{"compound": "Sr8CaP6", "space_group": "R-3", "system": "holes", "method": "r2SCAN+SOC", "remark": "The undoped crystal's own electrons and holes change the coefficient by 10 μV/K or more up to 10¹⁸ per cm³ at 900 K, and the second set's often at heavier doping and lower temperature too. Those values hang on the gap, and on giving electrons and holes the same relaxation time. r2SCAN usually makes a gap too narrow. HSE06 gives these bands a gap of 1.23 eV", "Seebeck coefficient (1e+18 cm⁻³ doping, 900 K) [μV/K]": 486, "Seebeck coefficient (1e+19 cm⁻³ doping, 900 K) [μV/K]": 410, "Seebeck coefficient (1e+20 cm⁻³ doping, 900 K) [μV/K]": 221, "Seebeck coefficient (1e+21 cm⁻³ doping, 900 K) [μV/K]": 70}
{"compound": "CdTe", "space_group": "P6422", "system": "electrons", "method": "HSE06+SOC", "Seebeck coefficient (1e+18 cm⁻³ doping, 900 K) [μV/K]": -313, "Seebeck coefficient (1e+19 cm⁻³ doping, 900 K) [μV/K]": -144}
{"compound": "triclinic B6 Ba3 O16 Si2", "space_group": "P-1, no. 2", "system": "p-type transport", "method": "r2SCAN+SOC", "remark": "The holes are so heavy that they may hop rather than move in bands, which the calculation assumes", "Seebeck coefficient (1e+18 cm⁻³ doping, 900 K) [μV/K]": 828, "Seebeck coefficient (1e+19 cm⁻³ doping, 900 K) [μV/K]": 630, "Seebeck coefficient (1e+20 cm⁻³ doping, 900 K) [μV/K]": 431, "Seebeck coefficient (1e+21 cm⁻³ doping, 900 K) [μV/K]": 229}
{"compound": "trigonal S1 Sr3 Te2", "space_group": "P-3m1, no. 164", "system": "p-type transport", "method": "HSE06+SOC", "Seebeck coefficient (1e+18 cm⁻³ doping, 900 K) [μV/K]": 570, "Seebeck coefficient (1e+19 cm⁻³ doping, 900 K) [μV/K]": 374, "Seebeck coefficient (1e+20 cm⁻³ doping, 900 K) [μV/K]": 194, "Seebeck coefficient (1e+21 cm⁻³ doping, 900 K) [μV/K]": 78}
{"compound": "rhombohedral Al1 Bi1 O3", "space_group": "R3m, no. 160", "system": "electron carriers", "method": "HSE06+SOC", "Seebeck coefficient (1e+18 cm⁻³ doping, 900 K) [μV/K]": -608, "Seebeck coefficient (1e+19 cm⁻³ doping, 900 K) [μV/K]": -411, "Seebeck coefficient (1e+20 cm⁻³ doping, 900 K) [μV/K]": -219, "Seebeck coefficient (1e+21 cm⁻³ doping, 900 K) [μV/K]": -74}
{"compound": "tetragonal Ag1 Cd2 Ga1 Se4", "space_group": "I-42m, no. 121", "system": "p-type transport", "method": "HSE06+SOC", "Seebeck coefficient (1e+18 cm⁻³ doping, 900 K) [μV/K]": 687, "Seebeck coefficient (1e+19 cm⁻³ doping, 900 K) [μV/K]": 489, "Seebeck coefficient (1e+20 cm⁻³ doping, 900 K) [μV/K]": 298, "Seebeck coefficient (1e+21 cm⁻³ doping, 900 K) [μV/K]": 138}
{"compound": "rhombohedral ordered Ga0.5Al0.5F3", "space_group": "R-3, no. 148", "system": "p-type transport", "method": "r2SCAN+SOC", "remark": "The holes are so heavy that they may hop rather than move in bands, which the calculation assumes", "Seebeck coefficient (1e+18 cm⁻³ doping, 900 K) [μV/K]": 926, "Seebeck coefficient (1e+19 cm⁻³ doping, 900 K) [μV/K]": 728, "Seebeck coefficient (1e+20 cm⁻³ doping, 900 K) [μV/K]": 529, "Seebeck coefficient (1e+21 cm⁻³ doping, 900 K) [μV/K]": 331}
{"compound": "LiBeBO3", "space_group": "P-1", "system": "electrons", "method": "r2SCAN+SOC", "Seebeck coefficient (1e+18 cm⁻³ doping, 900 K) [μV/K]": -600, "Seebeck coefficient (1e+19 cm⁻³ doping, 900 K) [μV/K]": -403, "Seebeck coefficient (1e+20 cm⁻³ doping, 900 K) [μV/K]": -218, "Seebeck coefficient (1e+21 cm⁻³ doping, 900 K) [μV/K]": -101}
{"compound": "monoclinic Cd1 Cu2 Ge1 S3 Se1", "space_group": "Cm, no. 8", "system": "p-type transport", "method": "HSE06+SOC", "Seebeck coefficient (1e+18 cm⁻³ doping, 900 K) [μV/K]": 734, "Seebeck coefficient (1e+19 cm⁻³ doping, 900 K) [μV/K]": 536, "Seebeck coefficient (1e+20 cm⁻³ doping, 900 K) [μV/K]": 340, "Seebeck coefficient (1e+21 cm⁻³ doping, 900 K) [μV/K]": 163}
{"compound": "orthorhombic Ba1 F4 Zn1", "space_group": "Cmc21, no. 36", "system": "p-type transport", "method": "r2SCAN+SOC", "Seebeck coefficient (1e+18 cm⁻³ doping, 900 K) [μV/K]": 871, "Seebeck coefficient (1e+19 cm⁻³ doping, 900 K) [μV/K]": 673, "Seebeck coefficient (1e+20 cm⁻³ doping, 900 K) [μV/K]": 474, "Seebeck coefficient (1e+21 cm⁻³ doping, 900 K) [μV/K]": 273}
{"compound": "orthorhombic Li2 Ni1 O2", "space_group": "Immm, no. 71", "system": "p-type transport", "method": "HSE06+SOC", "Seebeck coefficient (1e+18 cm⁻³ doping, 900 K) [μV/K]": 882, "Seebeck coefficient (1e+19 cm⁻³ doping, 900 K) [μV/K]": 684, "Seebeck coefficient (1e+20 cm⁻³ doping, 900 K) [μV/K]": 486, "Seebeck coefficient (1e+21 cm⁻³ doping, 900 K) [μV/K]": 290}
{"compound": "monoclinic Ca1 O5 Te2", "space_group": "P21/c, no. 14", "system": "electron carriers", "method": "HSE06+SOC", "Seebeck coefficient (1e+18 cm⁻³ doping, 900 K) [μV/K]": -653, "Seebeck coefficient (1e+19 cm⁻³ doping, 900 K) [μV/K]": -456, "Seebeck coefficient (1e+20 cm⁻³ doping, 900 K) [μV/K]": -263, "Seebeck coefficient (1e+21 cm⁻³ doping, 900 K) [μV/K]": -100}